Computed values

crystal	case	method	remark	indium 3d core-level binding energy minus its mean value in the film without defects [eV]
InGaZnO4 quenched into the amorphous state at 270 K ps⁻¹	In atom (with a share of the trapped electrons; neighbours O at 2.02, 2.09 and 2.29 Å; nearest metal Zn at 2.68 Å; 1.43 Å from the defect) at an O vacancy (charge 0; the missing O was bonded to 1 In and 3 Zn; nearest metals In at 1.4 Å, Zn at 1.7 Å, Zn at 2.1 Å, Zn at 2.4 Å and Ga at 3.7 Å)	r2SCAN ΔSCF	not checked against measurements; a learned potential made the glass	0.35